r²SCAN+rVV10 gives LiAgO2 (space group P21/c) a crystal density of 5.54 g cm⁻³, an energy relative to competing phases of 12 meV/atom and an atomization energy per atom of 3.53 eV atom⁻¹.

r2SCAN meta-GGA gives Ba(BrO3)Br (space group Cmc21) a crystal density of 4.11 g cm⁻³ and an energy relative to competing phases of 167 meV/atom.

BEEF-vdW predicts that Y2Pd2Cd (space group P4/mbm) has a crystal density of 7.34 g cm⁻³ and a density of states at the Fermi energy of 0.83 per eV per atom.

r2SCAN meta-GGA gives PaON (space group P4/nmm) a crystal density of 10.96 g cm⁻³ and an atomization energy per atom of 7.69 eV atom⁻¹.